DFT results

- Re3Ni2Ir [Pmma], (001) surface, no spin: r²SCAN work function φ 5.12 eV
- BaCd4Al12Te3Se6S12 [Fmm2, orthorhombic]: r²SCAN bulk modulus K 30 GPa
- (01-12) SrCd2As6O18 surface [R-3m, rhombohedral]: r2SCAN+rVV10 surface energy γ 1.02 J m⁻²
- Y2NbVO8 [I-4]: r²SCAN ΔE_f -3.36 eV/atom
- ZrCoSi [Pnma, orthorhombic]: PBEsol calculated density 6.86 g cm⁻³, energy above the convex hull of competing phases -48 meV atom⁻¹, total density of states (TDOS) at E_F 0.70 per eV per atom
- (10-11) Ir3Te8 surface [R-3, rhombohedral]: r²SCAN (remark: on the second side of (10−11), C next to Ir, H to Ir and Te) dissociative chemisorption energy of CH4 with fragments on neighbouring sites at the r²SCAN level 0.71 eV
- (321) FeGa4 surface [Im-3m, cubic]: r²SCAN work function φ 4.27 eV
- RbB4N4 [P-6m2]: r²SCAN atomic volume 19.9 Å³/atom